Calculated properties

| formula | system | method | remark | work function Φ of the uncoated substrate [eV] |
|---|---|---|---|---|
| pristine Al(111) | ordered monolayer of the carboxylic acid C7H6O2 (R-COOH → RCOO* + ½ H2, R = phenyl), 4.15 molecules per nm², 2 per cell | r2SCAN+rVV10 on rev-vdW-DF2 geometries | not checked against measurements | 4.15 |